Simulation summary

Crystal & Symmetry & System & Theory & Lowest ω$_{opt}$(Γ) (< 0 if imaginary) [cm⁻¹] \\
\hline
lead metastannate & P4mm & - & rev-vdW-DF2 & -59.85 \\
delafossite silver aluminate & R$\bar{3}$m & -1.2% uniaxial strain along [0001] & PET-OMat-S (machine-learned potential) & 103.0 \\